First-principles data

With r²SCAN, we obtain for tetragonal SiO₂ [P4₁2₁2] (low-cristobalite structure, sheared along [010] on the (001) plane, other five stress components relaxed) a ρv² of the slowest elastic wave under 6.1% shear strain of 25.5 GPa.